Simulation summary

1. tetragonal Nb1 Zn2 Zr3 (P4/mmm, no. 123): DFT-r2SCAN worst-axis ρ_0λ 25.7 ×10⁻¹⁶ Ω m²
2. Ce2AgS4 (Fdd2): DFT-r2SCAN worst-axis ρ_0λ 196 ×10⁻¹⁶ Ω m², spin polarization P of the electric current 78 %